crystal, system, method, remark, result
"Ag(100) surface carrying 6.0 adsorbed bromine atoms per nm², with no termination before adsorption", "reaction 1/2 Br2(g) → Br(surface), 1.33 nm² slab cell", r²SCAN+rVV10, this method missed its lab check, mean reaction energy between zero coverage and this coverage -2.04 eV; mean ΔE_rxn from 3.0 nm⁻² up to this coverage -1.97 eV
"originally adsorbate-free bixbyite In2O3(111) following oxygen-to-chlorine exchange (0.6 O removed per nm², 2 Cl added per O removed)", "reaction O(surface) + 2 HCl(g) → 2 Cl(surface) + H2O(g), 1.78 nm² slab cell", (RPA+rSE)@PBEsol//r²SCAN+rVV10, not checked against measurements, mean reaction energy between zero coverage and this coverage -2.83 eV
"m-ZrO2(-111), initially bare, θ(HBr) = 1.5 nm⁻²", "reaction HBr(g) → HBr(surface, split or whole), 1.33 nm² slab cell", RPBE//r²SCAN+rVV10, not checked against measurements, mean reaction energy between zero coverage and this coverage -1.22 eV; mean ΔE_rxn from 0.8 nm⁻² up to this coverage -1.21 eV
"AlN(10-10), with one NH2 on each top Al and one H on each top N, after replacing 2.2 NH2 per nm² by F", "reaction NH2(surface) + HF(g) → F(surface) + NH3(g), 0.93 nm² cell", r²SCAN+rVV10, not checked against measurements, mean reaction energy between zero coverage and this coverage -1.45 eV; mean ΔE_rxn from 1.1 nm⁻² up to this coverage -1.46 eV
initially bare monoclinic HfO2 (-111) surface after exchanging 6.9 O nm⁻² for 2 Br apiece, "reaction O(surface) + Br2(g) → 2 Br(surface) + 1/2 O2(g), 1.31 nm² slab cell", rev-vdW-DF2//r²SCAN+rVV10, "not checked against measurements; a rebuilt layer, which a real surface needn't reach", mean reaction energy between zero coverage and this coverage 1.06 eV
single-layer MoS2 after substitution of 8.6 S/nm² by O, "reaction S(surface) + 1/2 O2(g) → O(surface) + 1/2 S2(g), 1.40 nm² slab cell", rev-vdW-DF2//r²SCAN+rVV10, not checked against measurements, mean reaction energy between zero coverage and this coverage -0.36 eV
"initially bare InP(110), after adsorbing 1.4 H per nm²", "reaction H(g) → H(surface), 1.47 nm² cell", r²SCAN+rVV10, this method missed its lab check on metals, mean reaction energy between zero coverage and this coverage -2.48 eV
"Ni(100) surface carrying 16.7 adsorbed sulfur atoms per nm², with no termination before adsorption", "reaction S(g) → S(surface), 0.96 nm² slab cell", rev-vdW-DF2//r²SCAN+rVV10, "r2SCAN+rVV10 missed its lab check; a rebuilt layer, which a real surface needn't reach; its electronic state is in doubt", mean reaction energy between zero coverage and this coverage -4.72 eV
"HF-covered rutile TiO2(110) (0.9 HF/nm², initially bare)", "reaction HF(g) → HF(surface, split or whole), 1.15 nm² slab cell", rev-vdW-DF2//r²SCAN+rVV10, not checked against measurements; sensitive to the slab's thickness, mean reaction energy between zero coverage and this coverage -1.49 eV
rearranged NH2/NH-terminated amorphous Si3N4 after replacement of 3.4 NH2/nm² with Br, "reaction NH2(surface) + HBr(g) → Br(surface) + NH3(g), 1.16 nm² slab cell", r²SCAN+rVV10, "not checked against measurements; a rebuilt layer, which a real surface needn't reach; its edge-sharing tetrahedra may be unusually reactive; one patch of a glass that a learned potential made", mean reaction energy between zero coverage and this coverage -0.31 eV; mean ΔE_rxn from 2.6 nm⁻² up to this coverage -0.17 eV
"initially bare amorphous InGaZnO4, after adsorbing 15.5 H per nm²", "reaction H(g) → H(surface), 1.16 nm² cell", rev-vdW-DF2//r²SCAN+rVV10, "not checked against measurements; a rebuilt layer, which a real surface needn't reach; electrons probably enter the slab's conduction band, so it's sensitive to the cell and method; one patch of a glass that a learned potential made", mean reaction energy between zero coverage and this coverage -2.73 eV
"Si0.5Ge0.5(100)-(2×1), with one Cl on each dimer atom, after replacing 0.8 Cl per nm² by F", "reaction Cl(surface) + HF(g) → F(surface) + HCl(g), 1.23 nm² cell", RPBE//r²SCAN+rVV10, r2SCAN+rVV10 missed its lab check on metals; one random arrangement of the alloy, mean reaction energy between zero coverage and this coverage -0.26 eV